Calculated properties

We ran DFT-r2SCAN on monoclinic Li$_4$TaO$_4$F in C2/m and found that its net magnetic moment is 0.00 μB per atom.
We ran HSEsol on orthorhombic CsNa$_3$CdTe$_3$ in Pmm2 and found that its net magnetic moment is 0.00 μB per atom.
When Co3Ni2Be4P in P4mm is calculated with DFT-r2SCAN (remark: the magnetic order is undecided), the net magnetic moment is 0.01 μB per atom.
When hexagonal Hf$_2$PbB in P6$_3$/mmc is calculated with DFT-r2SCAN, the net magnetic moment is 0.00 μB per atom.
We ran HSE06+D3 on ZrS2 in P-3m1 and found that its net magnetic moment is 0.00 μB per atom.
We ran r²SCAN+rVV10 on Rb2NaAu3Bi2 in P2/m and found that its net magnetic moment is 0.00 μB per atom.
When tetragonal Nb$_2$WAu$_2$ in P4/nmm is calculated with DFT-r2SCAN, the net magnetic moment is 0.00 μB per atom.
We ran DFT-PBEsol on trigonal CsBaNb$_2$S$_6$ in P-3m1 and found that its net magnetic moment is 0.00 μB per atom.
When CaZn9O10 in Cm is calculated with DFT-r2SCAN, the net magnetic moment is 0.00 μB per atom.
We ran r²SCAN+U on monoclinic Cd$_4$ZnFe$_2$O$_7$ in C2/m and found that its net magnetic moment is 0.00 μB per atom.
We ran r²SCAN+U on Ni3IrO6 in R3 and found that its net magnetic moment is 0.30 μB per atom.
We ran DFT-r2SCAN on monoclinic K$_2$Co(HPO$_3$)$_2$·2H$_2$O in C2/m and found that its net magnetic moment is 0.00 μB per atom.
We ran DFT-PBE on orthorhombic ZrVSi in Pnma and found that its net magnetic moment is 0.00 μB per atom.
We ran DFT-r2SCAN on rhombohedral Zr$_3$O in R-3c and found that its net magnetic moment is 0.00 μB per atom.
When monoclinic BaSb$_2$ in P2$_1$/m is calculated with DFT-PBE, the net magnetic moment is 0.00 μB per atom.
When tetragonal SrNiSi$_2$O$_6$ in I4 is calculated with r²SCAN+U, the net magnetic moment is 0.00 μB per atom.